According to WC, monoclinic LaTaO4 (P21/c) (remark: doubtful: it includes the strain energy of another functional's geometry) has a relative energy vs. the Pbca polymorph of -18.74 meV per atom.
At the DFT-LDA level, Gd2S3-type scandium oxide (remark: doubtful: it includes the strain energy of another functional's geometry) shows a relative energy vs. the Pbca polymorph of 47.64 meV per atom.